First-principles data

Q: What does DFT-r2SCAN give for a (001) slab of lithium calcium antimonide (LiCaSb) in Pnma (4.1 Å slab)?
A: The calculated min. direct gap is 1.566 eV.

Task: estimate the DFT-r2SCAN result for a (110) slab of rhodium tin telluride (RhSnTe) in P2₁/c (8.8 Å slab).
Answer: surface energy σ 1.07 J m⁻²

Q: What does HISS give for a neutral tin-on-sulfur antisite (next to 3 Sn) in a sheet of HfSn₂S₃Se₃ (calculated in a cell of 27 atoms) (remark: doubtful)?
A: The EA is 5.10 eV.

Q: What does DFT-HSE06 give for sulfur substituting for oxygen in NaPdO₆I in P312 (5.56% S doping)?
A: The cell length a is 5.145 angstrom, the cell parameter along the c axis is 5.371 angstrom, the ⟨d⟩ from the doped site to its 2 NNs is 2.291 angstrom and the volume change per atom is 4.747 %.

Q: What does PBEsol+DMFT give for oxygen substituting for nitrogen (site 2 of 7) in hafnium zirconium titanium nitride (Hf₂Zr₂Ti₃N₇) in R3m (14.3% O doping)?
A: The maximum long-time d-shell magnetic moment in the paramagnetic phase is 0.196 μ_B and the max. instantaneous d moment is 1.479 μ_B.

Q: What does r2SCAN+SOC give for a neutral calcium-on-gold antisite (site 4 of 5) in ordered Ba₀.₅Ca₀.₅Au₅ in Pmmm (calculated in a cell of 24 atoms)?
A: The DOS within ~0.4 eV of E_F is 0.387 states/eV per atom.

Q: What does rVV10 give for an ultrathin sheet of titanium selenide (Ti₃Se₂) in I4/mmm (2 ML)?
A: The cleavage energy is 0.51 J m⁻².

Q: What does DFT-r2SCAN give for calcium iridium zinc germanide (Ca₂Ir₄ZnGe₃) in C222?
A: The DOS within ~0.4 eV of E_F is 0.352 states/eV per atom.

Q: What does DFT-PBEsol give for AuCu₂SiS₄ in I4̄2m?
A: The stiffness matrix element C33 is 110.5 GPa, the stiffness matrix element C44 is 35.95 GPa, the Poisson's ratio (Voigt–Reuss–Hill average) is 0.365, the longitudinal wave velocity of the polycrystalline aggregate is 4.853 km/s, the polycrystalline shear wave velocity is 2.234 km/s and the elastic Debye temperature θ_D is 285.5 K.

Task: estimate the MACE-MPA-0 (machine-learned potential) result for Ta₂AgPd₃Cu₂ intermetallic in I4/mmm.
Answer: bulk modulus K 150 GPa

Task: estimate the r2SCAN+D3(BJ) result for AgNCS in P2₁/m.
Answer: bulk modulus K 37 GPa

Task: estimate the WC result for germanium substituting for arsenic in InAsS₄ in I4̄ (on 1 of 5 sublattice sites) (remark: doubtful: it includes the strain energy of another functional's geometry).
Answer: ΔE_sub -0.24 eV

Task: estimate the DFT-HSE06 result for Cs₂MgFeC₆N₆ in Fm3̄m.
Answer: calculated max. energy gap near E_F 5.835 eV and calculated E_LUMO − E_HOMO 5.835 eV

Q: What does PET-MAD-S 1.6 (machine-learned potential) give for Sr₃YZn₄ intermetallic in P4/mmm?
A: The stiffness matrix element C44 is 25.29 GPa, the Poisson's ratio (Voigt–Reuss–Hill average) is 0.226, the longitudinal wave velocity of the polycrystalline aggregate is 3.677 km/s, the polycrystalline shear wave velocity is 2.187 km/s and the elastic Debye temperature θ_D is 239.7 K.

Q: What does DFT-HSE06 give for a neutral vacancy on the germanium sublattice in hafnium iron germanide (HfFe₂Ge) in Fm3̄m (calculated in a cell of 32 atoms) (remark: doubtful: the moment doesn't fit the electron count, so bands are partly filled on this k-mesh)?
A: The calculated E_LUMO − E_HOMO is 0.000 eV, the net spin magnetization integrated over the cell is 29.25 μ_B and the max. atomic spin moment m_s is 2.807 μ_B.

Task: estimate the TM result for a (0001) slab of MnFe₃ intermetallic in P6₃/mmc (7.8 Å slab).
Answer: magnetization M 3.05 Bohr magnetons per atom

Q: What does AM05 give for a neutral vacancy on the germanium sublattice (site 1 of 2) in HfTiGe₂O₈ in Imm2 (calculated in a cell of 24 atoms) (remark: doubtful: the moment doesn't fit the electron count, so bands are partly filled on this k-mesh)?
A: The net spin magnetization integrated over the cell is 3.877 μ_B and the max. atomic spin moment m_s is 0.583 μ_B.

Task: estimate the DFT (LDA) result for Y substituting for Te (site 3 of 3) in α-As2Te3 in C2/m (1 in 18).
Answer: calculated max. energy gap near E_F 0.407 eV and calculated E_LUMO − E_HOMO 0.000 eV
As measured, undoped As2Te3 (C2/m) has a band gap of 1.0 eV (298 K).

Task: estimate the DFT-PBEsol result for a neutral Rh-on-Ge antisite (site 4 of 4) in Rh3IrGe4 in Pm (32-atom cell, from the pure elements).
Answer: energy of formation 3.06 eV

Q: What does DFT-r2SCAN give for a (112̄0) slab of titanium gallium carbide (Ti₂GaC) in R3m (6.1 Å slab)?
A: The DOS within ~0.2 eV of E_F is 0.821 states/eV per atom.

Task: estimate the DFT-r2SCAN result for indium substituting for antimony in Sc₆Sb₂P in P6̄2m (8.33% In doping).
Answer: DOS within ~0.4 eV of E_F 1.067 states/eV per atom

Q: What does vdW-DF3-opt2 give for Bi substituting for Si in Si in Ia-3 (1 in 64)?
A: The ΔE_sub is 1.42 eV.

Task: estimate the DFT-r2SCAN result for actinium copper oxide (Ac₂Cu₂O₅) in C2/m.
Answer: shortest interatomic distance 1.849 angstrom

Q: What does r2SCAN+D3(BJ) give for a neutral vacancy on the platinum sublattice (site 1 of 3) in V₂Pt₃Se₅Te₅ in P1 (calculated in a cell of 30 atoms)?
A: The avg. 1NN radial relaxation around the defect (+ outward, − inward) is -0.054 angstrom and the maximum host-atom displacement is 0.423 angstrom.

Q: What does r2SCAN+rVV10 give for zinc substituting for magnesium in MgNbGa₂ intermetallic in P4/mmm (on 1 of 8 sublattice sites)?
A: The ΔE_sub is -0.08 eV.

Task: estimate the DFT-HSE06 result for P substituting for N (next to 1 Cr) in LaZr2CrN4 in P21/m (1 in 16).
Answer: DOS within ~0.4 eV of E_F 0.219 states/eV per atom, spin polarization near E_F -31.37 %, net spin magnetization integrated over the cell 12.51 μ_B and max. atomic spin moment m_s 2.647 μ_B

Task: estimate the DFT-PBEsol result for CuZn₂BSe₄ in C2.
Answer: atomic volume 19.3 Å^3/atom

Task: estimate the evGW0@r2SCAN result for LiNbO3-type ZnGeO₃ in R3c.
Answer: calculated max. energy gap near E_F 4.176 eV and calculated E_LUMO − E_HOMO 4.176 eV

Task: estimate the DFT-PBEsol result for a neutral Sb interstitial in La2Pd4AuSb3 in P-4m2 (30-atom cell).
Answer: maximum host-atom displacement 1.753 angstrom

Q: What does SevenNet-l3i5 (machine-learned potential) give for mercury substituting for gallium in ruthenium cobalt gallium germanide (RuCoGaGe) in F4̄3m (on 1 of 8 sublattice sites)?
A: The ΔE_sub is 1.44 eV.

Task: estimate the HISS result for a (100) thin film of RuCuAl₄ intermetallic (about 12 Å thick, with indium in place of the outermost aluminum) (remark: doubtful).
Answer: DOS within ~0.2 eV of E_F 0.344 states/eV per atom

Task: estimate the DFT-HSE06 result for gold substituting for ruthenium in lanthanum ruthenium silicide (LaRuSi₂) in P2₁/m (on 1 of 8 sublattice sites).
Answer: ΔE_sub 1.20 eV